DFT (PBE) run on CoNiSi2 (Pmc21), (010) surface, 11.7 Å film finished: WF = 4.2 eV